Calculated properties

Within DFT (r2SCAN), a vacancy on the S sublattice (VS) in tungstenite (WS$_2$) (space group P6$_3$/mmc) (2H polytype, experimental lattice constants, charge state 0) (remark: such values missed their lab check, which had only other elements) is found to have an initial-state chemical shift of the W 4f binding energy with respect to the defect-free host, averaged over 3 atoms located 2.4 Å from the center of the defect of -0.01 eV, an initial-state chemical shift of the S 2p binding energy with respect to the defect-free host, averaged over 6 atoms located 3.1 Å from the center of the defect of 0.01 eV, an initial-state S 2p BE shift vs. pristine bulk (one atom, 3.2 Å from defect center) of -0.11 eV, an initial-state chemical shift of the S 2p binding energy with respect to the defect-free host, averaged over 3 atoms located 3.5 Å from the center of the defect of -0.01 eV, an initial-state chemical shift of the W 4f binding energy with respect to the defect-free host, averaged over 3 atoms located 3.9 Å from the center of the defect of 0.03 eV and an initial-state chemical shift of the S 2p binding energy with respect to the defect-free host, averaged over 6 atoms located 4.4 Å from the center of the defect of 0.08 eV.